Calculated properties

When an O atom (bonded to 3 In; 2.80 Å from the defect) at an O vacancy (charge +2; the missing O was bonded to 3 In and 1 Ga; nearest metals Ga at 2.2 Å, In at 2.2 Å, In at 2.3 Å, In at 2.6 Å and Ga at 3.4 Å) in amorphous InGaZnO4 is calculated with LAK on r2SCAN geometries (remark: such values missed their lab check; a learned potential made the glass), the ¹⁷O quadrupolar coupling constant C_Q is 4.42 MHz. When an O atom (bonded to 2 In and 1 Ga; 2.88 Å from the defect) at an O vacancy holding one H (charge -1; as H on metal; the missing O was bonded to 3 In and 1 Ga; nearest metals Ga at 1.6 Å, In at 2.3 Å, In at 2.6 Å, In at 3.0 Å and In at 3.6 Å) in amorphous In-Ga oxide (In:Ga = 3:1) is calculated with LAK on r2SCAN geometries (remark: such values missed their lab check; a learned potential made the glass; it may ionize in a larger cell; metals trap two of the electrons, and in HSE06 such forms are almost never as stable as charge +1), the ¹⁷O quadrupolar coupling constant C_Q is 4.13 MHz.